DFT results

CuSn<sub>2</sub>Bi<sub>3</sub> (P4bm) / r²SCAN+rVV10 / volumetric mass density: 9.42 g/cc / E<sub>hull</sub> (compound itself excluded from the hull): 103 meV per atom / energy of cohesion: 3.02 eV atom⁻¹ / DOS(E<sub>F</sub>): 0.45 per eV per atom
GeTeS (I2<sub>1</sub>2<sub>1</sub>2<sub>1</sub>) / r²SCAN+rVV10 / volume: 29 Å^3/atom
ScB<sub>3</sub>S<sub>6</sub> (P-31c) / r²SCAN+rVV10 / magnetic moment per atom: 0.0 μ_B/atom
rock-salt lanthanum monoarsenide / the RPA on formation and cohesion (on r²SCAN's orbitals) (remark: from grey As) / formation energy in the random phase approximation: -1.67 eV atom⁻¹ [observed: formation enthalpy -73 kcal/mol (NaCl structure)]
Fe<sub>6</sub>AlTi<sub>4</sub>O<sub>16</sub>(AsO<sub>4</sub>) (C2) / r²SCAN+U / maximum on-site magnetic moment: 3.89 μB / J<sub>s</sub>: 0.00 T / energetic preference for ferromagnetism over the lowest-lying alternative ordering: -47 meV per magnetic atom
CaSn<sub>2</sub>Se<sub>4</sub>F<sub>2</sub> (P-3m1) / DFT-r2SCAN / magnetic moment per atom: 0.0 μ_B/atom
Li7SbTe2 (Imm2), (013) surface / DFT-r2SCAN / γ<sub>surf</sub>: 0.3 J/m^2
Zr<sub>2</sub>Mn<sub>3</sub>Bi (P6<sub>3</sub>/mmc) / DFT-r2SCAN / G-modulus: 64 GPa / Young's modulus: 154 GPa
Cu<sub>3</sub>MoO<sub>3</sub> (Cmmm) / PET-MAD, harmonic, on a structure that the potential relaxed and DFT didn't / wavenumber of the lowest-lying q = 0 optical phonon computed with an ML potential (negative for an unstable mode): -208 1/cm / highest zone-centre mode wavenumber from an ML force field neglecting LO/TO splitting: 972 1/cm / minimum phonon frequency over cell-doubling q-points with a machine-learned interatomic potential (negative values denote imaginary frequencies): -208 1/cm / largest imaginary phonon frequency from a machine-learning potential (given as negative, 0 if none): -208 1/cm / MLIP maximum phonon frequency: 992 1/cm
NaFeAl4O8 (P2/m), (100) surface / r²SCAN+U (remark: may be polar) / γ<sub>surf</sub>: 1.4 J/m^2
Ga<sub>7</sub>B<sub>3</sub> (C2/m) / DFT-r2SCAN / volumetric mass density: 5.28 g/cc / E<sub>hull</sub> (compound itself excluded from the hull): 127 meV per atom / energy of cohesion: 3.72 eV atom⁻¹ / DOS(E<sub>F</sub>): 0.19 per eV per atom
CaLaO<sub>2</sub> (P-3m1) / DFT-r2SCAN / formation enthalpy: -3.1 eV atom⁻¹